strontium scandium oxide (Sr$_3$Sc$_2$O$_6$) (I4/mmm, no. 139), biaxial ε$_∥$ = +1.2%, (001) plane by DFT-r2SCAN => energy relative to the unstrained cell 3.204 meV/atom, mean in-plane stress, positive in tension 2.802 GPa
B$_3$PAsSb (P3m1, no. 156), biaxial ε$_∥$ = -0.75%, (0001) plane by DFT-PBEsol => energy relative to the unstrained cell 1.764 meV/atom, mean in-plane stress, positive in tension -2.620 GPa
intermetallic Ru$_2$Al$_3$ (I4/mmm, no. 139), sheared by +3.38% between the [100] and [001] axes by PET-MAD-S 1.6 (machine-learned potential) => energy relative to the unstrained cell 5.901 meV/atom, shear stress 4.085 GPa
ordered CdSe$_{0.5}$Te$_{0.5}$ (R3m, no. 160), uniaxially strained by +1% along [0001] by DFT-r2SCAN => energy relative to the unstrained cell 0.471 meV/atom, uniaxial stress, positive in tension 0.560 GPa
Ag$_2$ZnSiSSe$_3$ (Cm, no. 8), biaxial ε$_∥$ = -2.4%, (100) plane by DFT (LDA) => energy relative to the unstrained cell 8.531 meV/atom, mean in-plane stress, positive in tension -2.458 GPa
zincblende MgTe, biaxial ε$_∥$ = +1.6%, (001) plane by PET-OMat-S (machine-learned potential) => energy relative to the unstrained cell 1.381 meV/atom, mean in-plane stress, positive in tension 0.441 GPa
mercury oxide (HgO) (P3$_2$21, no. 154), (11$\bar{2}$0) in-plane biaxial strain of +4.5%, no out-of-plane cell relaxation by BLYP+D3 => energy relative to the unstrained cell 34.82 meV/atom, mean in-plane stress, positive in tension 6.964 GPa
SrSbBiO$_6$ (P312, no. 149), uniaxially strained by +3% along [11$\bar{2}$0] by OFR2 => energy relative to the unstrained cell 5.591 meV/atom, uniaxial stress, positive in tension 4.045 GPa
KMg$_4$SbBi$_2$ (P4/mmm, no. 123), +2.4% strain along [001], no Poisson relaxation by WC => energy relative to the unstrained cell 2.075 meV/atom, uniaxial stress, positive in tension 0.851 GPa
TeS$_2$ (R$\bar{3}$m, no. 166), (0001) in-plane biaxial strain of -3%, no out-of-plane cell relaxation by vdW-DF3-opt2 => energy relative to the unstrained cell 17.75 meV/atom, mean in-plane stress, positive in tension -4.069 GPa
CsKAg$_2$ZrS$_4$ (P2, no. 3), (010) in-plane biaxial strain of +2.4%, no out-of-plane cell relaxation by PET-OMat-S (machine-learned potential) => energy relative to the unstrained cell 4.718 meV/atom, mean in-plane stress, positive in tension 1.039 GPa
hafnium tin oxide (HfSnO$_4$) (I$\bar{4}$m2, no. 119), biaxial ε$_∥$ = +1.6%, (110) plane by PET-OMAD-S (machine-learned potential) => energy relative to the unstrained cell 3.881 meV/atom, mean in-plane stress, positive in tension 2.772 GPa